Simulation summary

According to rev-vdW-DF2, the RuCl₂(CO)₃ adsorbate on the Al termination of RuAl(100) with an existing CH₃ adlayer (5.6 CH₃ nm⁻²) (1.07 nm² of surface per periodic cell) (remark: this method missed its lab check on clean surfaces; the layer rearranges into a higher form than its reference, and a lower one may exist; an adsorbed state may be short-lived; it may split as it lands; it binds differently on the clean surface) has a change in adsorption energy from the clean surface (positive if weaker) of 1.72 eV.
At the RPBE//rev-vdW-DF2 level, CH3CH(CH2)CH3 adsorbed on Al-terminated θ-CuAl2(001) precovered with 2.7 (Cp) per nm² (1.83 nm² cell) (remark: the same calculation in rev-vdW-DF2 missed its lab check on clean surfaces; the layer rearranges into a higher form than its reference, and a lower one may exist; the clean surface's cell may differ in width) shows a change in adsorption energy from the clean surface (positive if weaker) of 1.36 eV.
According to rev-vdW-DF2, SiHI₂ adsorbed on Co/Si-terminated CoSi(100) precovered with 0.6 iPr-dad per nm² (1.56 nm² cell, iPr-dad: 1,4-diisopropyl-1,4-diazabutadiene) (remark: this method missed its lab check on clean surfaces; an adsorbed state may be short-lived; the clean surface's cell may differ in width) has a change in adsorption energy from the clean surface (positive if weaker) of -0.08 eV.
According to optB88-vdW//rev-vdW-DF2, HCHO adsorbed on Mo(110) precovered with 2.9 (CH3)3CN per nm² (1.75 nm² cell) (remark: the same calculation in rev-vdW-DF2 missed its lab check on clean surfaces; the clean surface's cell may differ in width) has a change in adsorption energy from the clean surface (positive if weaker) of 0.21 eV.
According to r2SCAN+rVV10//rev-vdW-DF2, NH₃ adsorbed on the (101̄5) face of ruthenium with an existing adlayer of 1.8 acac/nm² (1.69 nm² cell, acac: acetylacetonate) (remark: the same calculation in rev-vdW-DF2 missed its lab check on clean surfaces; the clean surface's cell may differ in width) has a change in adsorption energy from the clean surface (positive if weaker) of -0.35 eV.
According to r2SCAN+rVV10//rev-vdW-DF2, atomic H on Si-terminated CoSi₂(111) with 6.1 Si per nm² preadsorbed (1.49 nm² of surface per periodic cell) (remark: the same calculation in rev-vdW-DF2 missed its lab check on clean surfaces; the surface itself rearranges; the clean surface's cell may differ in width) has a change in adsorption energy from the clean surface (positive if weaker) of -0.31 eV.
At the RPBE//rev-vdW-DF2 level, Ir(hfac)(CO)2 adsorbed on Ir(211) precovered with 5.5 H per nm² (1.82 nm² cell, hfac: hexafluoroacetylacetonate) (remark: the same calculation in rev-vdW-DF2 missed its lab check on clean surfaces; an adsorbed state may be short-lived) shows a change in adsorption energy from the clean surface (positive if weaker) of 1.44 eV.
At the rev-vdW-DF2 level, Si₃H₈* on Si-terminated C54-TiSi₂(111) with 10.3 preadsorbed CH₃* per nm² (1.36 nm² of surface per periodic cell) (remark: this method missed its lab check on clean surfaces; the surface itself rearranges; it may split as it lands; an adsorbed state may be short-lived; the layer has a lower arrangement that the search missed; may include a further rebuilding of the surface; it binds differently on the clean surface) shows a change in adsorption energy from the clean surface (positive if weaker) of 0.34 eV.
At the RPBE//rev-vdW-DF2 level, TaF₅ adsorbed on an aluminum-terminated Al₃Ta(110) slab precovered with 17.2 hydrogen atoms per nm² (1.4 nm² of surface per periodic cell) (remark: the same calculation in rev-vdW-DF2 missed its lab check on clean surfaces; the surface itself rearranges; the search may have missed a lower arrangement of the layer; may include a further rebuilding of the surface; it binds differently on the clean surface) shows a change in adsorption energy from the clean surface (positive if weaker) of 0.26 eV.
According to optB88-vdW//rev-vdW-DF2, NbCl5 adsorbed on Si-terminated NbSi2(10-12) precovered with 7.8 Cl per nm² (1.53 nm² cell) (remark: the same calculation in rev-vdW-DF2 missed its lab check on clean surfaces; the surface itself rearranges; it may split as it lands; the layer has a lower arrangement that the search missed; the clean surface was searched harder than the layer; it binds differently on the clean surface) has a change in adsorption energy from the clean surface (positive if weaker) of 1.82 eV.
According to rev-vdW-DF2, RhCl3 adsorbed on Rh(111) precovered with 6.0 Cl per nm² (1.01 nm² cell) (remark: this method missed its lab check on clean surfaces; an adsorbed state may be short-lived; it may split as it lands) has a change in adsorption energy from the clean surface (positive if weaker) of 2.02 eV.
At the optB88-vdW//rev-vdW-DF2 level, MoOCl₄* on CH₃-precovered Si-terminated t-MoSi₂(112) (6.5 CH₃ per nm²) (1.24 nm² of surface per periodic cell) (remark: the same calculation in rev-vdW-DF2 missed its lab check on clean surfaces; the surface itself rearranges; the layer rearranges into a higher form than its reference, and a lower one may exist; an adsorbed state may be short-lived; it may split as it lands; the layer has a lower arrangement that the search missed; may include a further rebuilding of the surface) shows a change in adsorption energy from the clean surface (positive if weaker) of 1.25 eV.
At the r2SCAN+rVV10//rev-vdW-DF2 level, Ni(CH2CHCH2)Cp adsorbed on Ni/Si-terminated NiSi(111) precovered with 1.9 (Cp) per nm² (1.54 nm² of surface per periodic cell) (remark: the same calculation in rev-vdW-DF2 missed its lab check on clean surfaces; the clean surface's cell may differ in width) shows a change in adsorption energy from the clean surface (positive if weaker) of -0.03 eV.
According to RPBE//rev-vdW-DF2, SiH₂CH₃ adsorbed on (112)-oriented, Si-terminated tetragonal WSi₂ after prior adsorption of 12.9 O atoms/nm² (1.24 nm² of surface per periodic cell) (remark: the same calculation in rev-vdW-DF2 missed its lab check on clean surfaces; the surface itself rearranges; an adsorbed state may be short-lived; may include a further rebuilding of the surface) has a change in adsorption energy from the clean surface (positive if weaker) of 0.95 eV.
At the r2SCAN+rVV10//rev-vdW-DF2 level, H2 adsorbed on Si-terminated PtSi(011) (axes b < a < c) precovered with 15.8 Si per nm² (1.58 nm² cell) (remark: the same calculation in rev-vdW-DF2 missed its lab check on clean surfaces; an adsorbed state may be short-lived; the search may have missed a lower arrangement of the layer) shows a change in adsorption energy from the clean surface (positive if weaker) of -0.02 eV.